Computed values

r2SCAN meta-GGA gives IrCuSn₄ (P4/mmm, no. 123) a mean density of states in a window of roughly ±0.2 eV centred on EF of 0.337 states/eV per atom, an orientationally averaged unscreened plasma frequency of 5.201 eV, a Drude plasma frequency for light polarized in the basal plane of 4.857 eV, a direction-averaged resistivity scaling figure of merit (ρ0λ) of 16.06 10⁻¹⁶ Ω m², a ρλ figure of merit for basal-plane transport of 18.54 10⁻¹⁶ Ω m² and a ρλ product along [001] of 12.67 10⁻¹⁶ Ω m².

DFT (PBEsol) gives CGe (Pmm2, no. 25) a volume per atom of 12.1 Å^3/atom.

r2SCAN meta-GGA gives CsCu₂BiCl₆ (R3̄, no. 148) (remark: without LO-TO splitting) a highest Γ-point phonon frequency of 271 cm⁻¹.

r2SCAN+SOC predicts that Nb₄TaTi₃Si₄ (C2/m, no. 12) has a volume per atom of 16.0 Å^3/atom.

DFT-LDA gives PbGe₇ (P4̄m2, no. 115) a ΔHf of 0.09 eV atom⁻¹.

r2SCAN+rVV10 predicts that Ca₃In₂Sn (Cmmm, no. 65) (remark: doubtful) has a mean density of states in a window of roughly ±0.2 eV centred on EF of 0.289 states/eV per atom.

rev-vdW-DF2 gives ReSn₂S₂Se₄ (P3m1, no. 156) a mean density of states in a window of roughly ±0.2 eV centred on EF of 0.385 states/eV per atom.

HSE06 hybrid DFT predicts that SrZnC₂O₆ (R3̄, no. 148) ((101̄0)-plane biaxial strain: +1.5%) has a calculated Eg^dir of 6.686 eV, a strain energy of 2.022 meV per atom and a mean in-plane stress σ∥ (positive = tensile) of 1.817 GPa.